Simulation summary

Task: estimate the HSE06 hybrid DFT result for NiLuAs (F-43m).
Answer: calculated band-gap energy 0.69 eV

Q: What does r2SCAN meta-GGA give for Hf$_{4}$N$_{3}$ (I-43m)?
A: The E$_{f}$ is -1.63 eV atom⁻¹.

Task: estimate the r²SCAN+DMFT at 600 K, paramagnetic, with an assumed rate for phonons result for Fe$_{8}$K$_{5}$S$_{10}$ (I4/m) (double counting: following, bands: r2scan, kelvin: 600).
Answer: paramagnetic ρ$_{DMFT}$(600 K) 1282 micro-ohm cm and paramagnetic DMFT Seebeck coefficient at 600 K -25 μV/K

Q: What does r²SCAN+DMFT at 600 K with no U on the anions, paramagnetic, from the conductivity under 0.5 eV give for V$_{2}$MnN$_{3}$ (Cmcm) (double counting: following, bands: r2scan, kelvin: 600, wavelength: 5000)?
A: The plasma energy ħω_p from σ$_{1}$(ω) below 0.5 eV in dynamical mean-field theory is 2.29 eV.

Q: What does GGA-PBEsol give for the (211) surface of ScTiRu2 (Fm-3m)?
A: The surface energy is 2.62 J m⁻².

Task: estimate the HSE06 hybrid DFT result for 2H-NbLiSe$_{2}$ (P6$_{3}$/mmc).
Answer: E$_{f}$ -1.25 eV atom⁻¹

Q: What does r2SCAN meta-GGA give for ReYB$_{2}$ (210) (Pnma)?
A: The work function φ is 3.92 eV.

Task: estimate the r2SCAN meta-GGA result for Ga$_{6}$ON$_{5}$ (01-12) (R3m).
Answer: surface energy 1.73 J m⁻²